We ran DFT-r2SCAN on Mg3GeO (Pm-3m) and found that its density is 3.626 g/cm³, its mean distance to the nearest neighbour is 2.273 Å, its lattice constant a is 4.198 Å and its mean distance from the Mg site to its 2 nearest neighbours is 2.099 Å. We ran DFT-r2SCAN on Cu2Al (Fm-3m) and found that its density is 5.732 g/cm³, its mean distance to the nearest neighbour is 2.438 Å, its lattice constant a is 5.631 Å and its mean distance from the Cu site to its 4 nearest neighbours is 2.438 Å.